Task: estimate the PET-OMat-S+D3(BJ) (machine-learned potential) result for BiSb3Se2Te4 in Cm.
Answer: cell volume per atom 30.4 Å³/atom

Task: estimate the PBE result for Hf2TiNbO8 in I-4m2.
Answer: formation energy from the elements -2.96 eV atom⁻¹

Q: What does PBE give for an isolated sheet of Hf2TeSe3?
A: The electron affinity (EA) is 4.91 eV.

Q: What does PBE+D3(BJ) give for a V_Mo[0] center (next to 6 Te and 2 W) in W2Mo2SeTe7 in Pm (cell size N_atoms = 24)?
A: The average outward relaxation of the first-neighbor shell around the defect is 0.031 Å and the max. displacement of host atoms is 0.610 Å.

Q: What does PBEsol give for InGaPAs in P3m1?
A: The cell volume per atom is 24.0 Å³/atom.

Task: estimate the SCAN result for a (001) slab of silicon dioxide (SiO2) (thickness ≈ 9 Å, Te substituted for the outermost O).
Answer: ionisation energy 5.90 eV

Task: estimate the PET-MAD-S 1.6+D3(BJ) (machine-learned potential) result for W2SSe3 in C2/m.
Answer: formation energy from the elements -0.72 eV atom⁻¹

Task: estimate the PBE result for the (0001) Cu3Sn surface in P6_3/mmc (t_film = 8.6 Å).
Answer: density of states N(E) averaged over approximately EF ± 0.2 eV 0.286 states/eV per atom

Q: What does PBE give for the (010) CoNiGeSi surface in Pmn2_1 (t_film = 5.3 Å)?
A: The density of states N(E) averaged over approximately EF ± 0.2 eV is 1.031 states/eV per atom.

Q: What does PBE+D3 give for the (11-20) wurtzite indium(III) antimonide surface (t_film = 4.7 Å)?
A: The surface energy is 0.41 J/m².

Task: estimate the PBEsol result for a N_O center in rutile germania in P4_2/mnm (1 of 16 replaced).
Answer: lattice parameter a 4.439 Å, unit-cell parameter c 2.896 Å, average distance from the dopant site to its 3 nearest neighbors 1.916 Å and relative change in volume per atom 0.929 %

Task: estimate the PBE+D3(BJ) result for an isolated sheet of Hg2SiO4 in Fddd (2 ML).
Answer: avg. NN distance rNN 1.753 Å, separation of the outermost nuclei along the surface normal 5.012 Å and mean interlayer spacing ⟨d⟩ 3.109 Å